{"compound": "Ti2CuAl", "space_group": "Pmmm", "method": "TPSS", "electronic DOS in a window of about ±0.2 eV centered on the Fermi energy [states/eV per atom]": 0.875}
{"compound": "Hf1 Te6 Ti1 Zr1", "space_group": "Cm, no. 8", "method": "rev-vdW-DF2", "electronic DOS in a window of about ±0.2 eV centered on the Fermi energy [states/eV per atom]": 0.370}
{"compound": "Hf1 Nb1 S3 Te1", "space_group": "P3m1, no. 156", "system": "uniaxial [1-100] strain of +1.5%", "method": "r2SCAN+rVV10", "electronic DOS in a window of about ±0.2 eV centered on the Fermi energy [states/eV per atom]": 0.508, "strain-induced change in total energy [meV per atom]": 1.875, "σ (uniaxial, tension positive) [GPa]": 1.804}
{"compound": "Cu4 Pt3", "space_group": "R3m, no. 160", "method": "r2SCAN", "electronic DOS in a window of about ±0.2 eV centered on the Fermi energy [states/eV per atom]": 0.450}
{"compound": "Au", "space_group": "Fm-3m, no. 225", "system": "(111) biaxial strain, ε = -1.5%", "method": "AM05", "electronic DOS in a window of about ±0.2 eV centered on the Fermi energy [states/eV per atom]": 0.289, "average Fermi velocity [10⁵ m/s]": 13.29}
{"compound": "Ti1 V5", "space_group": "P-3m1, no. 164", "method": "OFR2", "electronic DOS in a window of about ±0.2 eV centered on the Fermi energy [states/eV per atom]": 1.743}
{"compound": "Ca2 Gd1 Ir1", "space_group": "Cmcm, no. 63", "method": "HSE03", "electronic DOS in a window of about ±0.2 eV centered on the Fermi energy [states/eV per atom]": 0.518, "DOS spin polarization near EF [%]": 14.44, "maximum atom-resolved spin moment [μB]": 7.070}
{"compound": "Eu2 F1 H3", "space_group": "P-3m1, no. 164", "method": "PBEsol", "electronic DOS in a window of about ±0.2 eV centered on the Fermi energy [states/eV per atom]": 0.131, "DOS spin polarization near EF [%]": 99.66, "shear modulus (VRH average) [GPa]": 28.58, "E_VRH [GPa]": 73.74, "single-crystal elastic constant C11 [GPa]": 110.8, "single-crystal elastic constant C12 [GPa]": 57.59}
{"compound": "Sb2 Sc2 Se3 Te3", "space_group": "Imm2, no. 44", "method": "PBEsol", "electronic DOS in a window of about ±0.2 eV centered on the Fermi energy [states/eV per atom]": 0.527}
{"compound": "Co1 Fe5 Ni2 Pd2", "space_group": "P4/mmm, no. 123", "system": "(001) biaxial strain, ε = +1%", "method": "HSE06", "remark": "doubtful: it relaxed to a cell whose proportions differ from the given one's by over 8%", "electronic DOS in a window of about ±0.2 eV centered on the Fermi energy [states/eV per atom]": 0.283, "DOS spin polarization near EF [%]": -18.57, "maximum atom-resolved spin moment [μB]": 3.545, "strain-induced change in total energy [meV per atom]": -1.738, "average in-plane stress (σxx + σyy)/2 (tensile > 0) [GPa]": -1.461}
{"compound": "Co1 Cr1 Pt2", "space_group": "P4/mmm, no. 123", "system": "(001)-plane biaxial strain: +4.5%, cell clamped out of plane", "method": "HSE12s", "remark": "doubtful: it relaxed to a cell whose proportions differ from the given one's by over 8%", "electronic DOS in a window of about ±0.2 eV centered on the Fermi energy [states/eV per atom]": 0.719, "DOS spin polarization near EF [%]": -2.91, "maximum atom-resolved spin moment [μB]": 3.901, "strain-induced change in total energy [meV per atom]": 234.1, "average in-plane stress (σxx + σyy)/2 (tensile > 0) [GPa]": 14.57}
{"compound": "FeCuGa2", "space_group": "P4/mmm", "method": "PBEsol+SOC", "electronic DOS in a window of about ±0.2 eV centered on the Fermi energy [states/eV per atom]": 0.553, "maximum atom-resolved spin moment [μB]": 1.566, "largest absolute orbital contribution to an atom's magnetic moment [μB]": 0.071}
{"compound": "Mg4Pd3In", "space_group": "P4/mmm", "system": "+2.4% uniaxial strain along [001]", "method": "HLE17", "electronic DOS in a window of about ±0.2 eV centered on the Fermi energy [states/eV per atom]": 0.304}
{"compound": "Cl2 Cu1", "system": "nanosheet", "method": "PBEsol", "remark": "doubtful: a missing or small moment may come from starting with too little spin, or none", "electronic DOS in a window of about ±0.2 eV centered on the Fermi energy [states/eV per atom]": 1.061}
{"compound": "NpS", "space_group": "Fm-3m", "method": "TASK", "electronic DOS in a window of about ±0.2 eV centered on the Fermi energy [states/eV per atom]": 1.813, "average Fermi velocity [10⁵ m/s]": 1.495, "DOS spin polarization near EF [%]": 83.93, "maximum atom-resolved spin moment [μB]": 4.155, "experiment": "ordered moment = 0.9 μB (NaCl type, for Np)"}
{"compound": "As1 Bi1 Sb2 Sc4", "space_group": "P2/m, no. 10", "method": "MS-B86bl", "electronic DOS in a window of about ±0.2 eV centered on the Fermi energy [states/eV per atom]": 0.165}
{"compound": "Fe1 Mn2 Si2", "space_group": "Immm, no. 71", "method": "HSE06", "remark": "doubtful: it relaxed to a cell whose proportions differ from the given one's by over 8%", "electronic DOS in a window of about ±0.2 eV centered on the Fermi energy [states/eV per atom]": 0.280, "DOS spin polarization near EF [%]": -30.86, "maximum atom-resolved spin moment [μB]": 3.929}
{"compound": "PdTaF6", "space_group": "C2/m", "method": "r2SCAN+rVV10", "electronic DOS in a window of about ±0.2 eV centered on the Fermi energy [states/eV per atom]": 0.575}
{"compound": "Al5 Cu1 Rh4", "space_group": "P4/mmm, no. 123", "method": "WC", "electronic DOS in a window of about ±0.2 eV centered on the Fermi energy [states/eV per atom]": 0.243}
{"compound": "Al1 Ni4 Sc2 Si3", "space_group": "P-4m2, no. 115", "system": "[110], [001] shear strain component = +2.25%", "method": "r2SCAN", "electronic DOS in a window of about ±0.2 eV centered on the Fermi energy [states/eV per atom]": 0.542, "strain-induced change in total energy [meV per atom]": 1.592, "shear stress τ [GPa]": 1.601}
{"compound": "Cd1 Fe6 Si1", "space_group": "R-3m, no. 166", "system": "without spin polarization", "method": "WC", "electronic DOS in a window of about ±0.2 eV centered on the Fermi energy [states/eV per atom]": 1.932}
{"compound": "Al5 Co1 Pt4", "space_group": "P4/mmm, no. 123", "system": "fixed Rh4CoAl5 cell", "method": "r2SCAN", "electronic DOS in a window of about ±0.2 eV centered on the Fermi energy [states/eV per atom]": 0.298, "DOS spin polarization near EF [%]": 9.01, "maximum atom-resolved spin moment [μB]": 0.963}
{"compound": "Rh1 Sc5 Zn4", "space_group": "P4/mmm, no. 123", "method": "TM", "electronic DOS in a window of about ±0.2 eV centered on the Fermi energy [states/eV per atom]": 0.796}
{"compound": "Cr1 P1 Pd1", "space_group": "P-62m, no. 189", "system": "moments aligned ↑↑↓", "method": "PBEsol", "electronic DOS in a window of about ±0.2 eV centered on the Fermi energy [states/eV per atom]": 0.749, "DOS spin polarization near EF [%]": -10.43, "maximum atom-resolved spin moment [μB]": 2.616, "magnetic energy difference ΔE vs. the FM-start calculation [meV per Cr atom]": 123.8}